DFT results

compound  case  method  remark  result
an isolated pair of neutral Ni and Os atoms  lowest electronic state found, spin-unrestricted  scalar-relativistic r2SCAN  -  net number of unpaired electrons at 1.5 Å 4; net number of unpaired electrons at 1.6 Å 4; net number of unpaired electrons at 1.8 Å 4; net number of unpaired electrons at 2 Å 4
isolated He⁰–Zr⁰ atom pair  lowest electronic state found, spin-unrestricted  scalar-relativistic r2SCAN  -  net number of unpaired electrons at 0.3 Å 4; net number of unpaired electrons at 0.35 Å 4; net number of unpaired electrons at 0.4 Å 4; net number of unpaired electrons at 0.45 Å 4; net number of unpaired electrons at 0.5 Å 4; net number of unpaired electrons at 0.6 Å 4
isolated V⁰–Pt⁰ atom pair  lowest electronic state found, spin-unrestricted  scalar-relativistic r2SCAN  -  net number of unpaired electrons at 0.3 Å 3; net number of unpaired electrons at 0.35 Å 3; net number of unpaired electrons at 0.4 Å 1; net number of unpaired electrons at 0.45 Å 1; net number of unpaired electrons at 0.5 Å 3; net number of unpaired electrons at 0.6 Å 5
isolated Se⁰–Pt⁰ atom pair  lowest electronic state found, spin-unrestricted  scalar-relativistic r2SCAN  spin-contaminated, so the true ground state's may differ  net number of unpaired electrons at 0.35 Å 0.00
isolated Te⁰–La⁰ atom pair  lowest electronic state found, spin-unrestricted  scalar-relativistic CCSD(T)  unlike r2SCAN's  net number of unpaired electrons at 1.3 Å 1
isolated Ne⁰–Cl⁰ atom pair  lowest electronic state found, spin-unrestricted  scalar-relativistic r2SCAN  -  net number of unpaired electrons at 1.1 Å 1; net number of unpaired electrons at 1.2 Å 1; net number of unpaired electrons at 1.3 Å 1; net number of unpaired electrons at 1.4 Å 1; net number of unpaired electrons at 1.5 Å 1; net number of unpaired electrons at 1.6 Å 1
an isolated pair of neutral Re and Au atoms  lowest electronic state found, spin-unrestricted  scalar-relativistic MP2  unlike r2SCAN's  net number of unpaired electrons at 1.4 Å 0.00; net number of unpaired electrons at 1.5 Å 0.00
isolated Ge⁰–Pb⁰ atom pair  lowest electronic state found, spin-unrestricted  scalar-relativistic Hartree-Fock  unlike r2SCAN's  net number of unpaired electrons at 0.4 Å 2; net number of unpaired electrons at 0.45 Å 2; net number of unpaired electrons at 0.8 Å 2
isolated K⁰–Ga⁰ atom pair  lowest electronic state found, spin-unrestricted  scalar-relativistic ωB97M-V  unlike r2SCAN's  net number of unpaired electrons at 0.3 Å 0.00
isolated Nb⁰–W⁰ atom pair  lowest electronic state found, spin-unrestricted  scalar-relativistic r2SCAN  -  net number of unpaired electrons at 0.35 Å 1; net number of unpaired electrons at 0.4 Å 3; net number of unpaired electrons at 0.45 Å 1; net number of unpaired electrons at 0.5 Å 1; net number of unpaired electrons at 0.6 Å 1; net number of unpaired electrons at 0.7 Å 1
an isolated pair of neutral Sr and Lu atoms  lowest electronic state found, spin-unrestricted  scalar-relativistic Hartree-Fock  unlike r2SCAN's  net number of unpaired electrons at 2.4 Å 1; net number of unpaired electrons at 2.6 Å 1; net number of unpaired electrons at 2.8 Å 1; net number of unpaired electrons at 3 Å 1
isolated O⁰–V⁰ atom pair  lowest electronic state found, spin-unrestricted  scalar-relativistic r2SCAN  -  net number of unpaired electrons at 0.4 Å 1; net number of unpaired electrons at 0.45 Å 1; net number of unpaired electrons at 0.5 Å 1; net number of unpaired electrons at 0.6 Å 3; net number of unpaired electrons at 0.7 Å 3; net number of unpaired electrons at 0.8 Å 3